Formula	Symmetry	System	Functional	Remark	Result	measured
cubic KZnF$_{3}$	-	P = 10 GPa	DFT (PBEsol)	-	lowest optical phonon at the zone centre (negative if imaginary) 148.1 cm⁻¹	-
RbBiTe2	R-3m	-	vdW-DF2	-	volume 43.2 Å³/atom	-
monoclinic CsNaSn$_{2}$O$_{3}$ (cesium sodium tin oxide)	C2, #5	-	TM	doubtful: it includes the strain energy of another functional's geometry	formation energy -1.45 eV/atom	-
CsRbNa4Cu2S4	Cmmm	-	DFT (PBEsol)	-	mean electron effective mass 0.36 m_e	-
tetragonal CuNi$_{2}$Si (copper nickel silicide)	P4/mmm, #123	-	HSE06 hybrid DFT	-	density of states within about 0.4 eV of the Fermi level 0.320 states/eV per atom	-
tetragonal Cu$_{2}$CdSiSe$_{4}$	I$\bar{4}$2m, #121	-	HSE06 hybrid DFT	-	calculated band gap 1.53 eV	-
tetragonal MnPb$_{2}$ intermetallic	I4/mcm, #140	[110]–[001] shear strain: +1.5%	MS1	-	density of states within about 0.2 eV of the Fermi level 0.545 states/eV per atom; largest spin moment on one atom 4.025 μB	-
Al4P3As	P-4m2	-	DFT (PBEsol)	-	hole mass (harmonic mean over directions) 0.329 m_e; shear modulus (Hill average) 44.39 GPa; Young's modulus (Hill average) 113.0 GPa; elastic constant C11 151.3 GPa; elastic constant C12 35.00 GPa	-
trigonal CaSnTeO$_{6}$	P312, #149	-	HSE06 hybrid DFT	-	calculated smallest direct gap 4.819 eV	-
antifluorite Na$_{2}$Se	-	-	r2SCAN meta-GGA	-	lattice constant a 6.763 Å; density 2.683 g/cm³; mean distance to the nearest neighbour 2.928 Å; mean distance from Se to its 8 nearest neighbours 2.928 Å	a = 6.825 Å (anti-fluorite, 298 K), density 2.6 g/cm³
monoclinic Ba$_{2}$Cu$_{2}$STe$_{2}$	C2/m, #12	-	DFT (PBEsol)	-	transverse speed of sound in a polycrystal 1.899 km/s; elastic Debye temperature 211.8 K	-
orthorhombic Ta$_{2}$VN$_{3}$ (tantalum vanadium nitride)	Amm2, #38	-	PBEsol+DMFT	-	largest lasting moment of a d shell in the paramagnet 0.000 μB; largest instantaneous moment of a d shell 1.672 μB; mass enhancement of the quasiparticles 1.157	-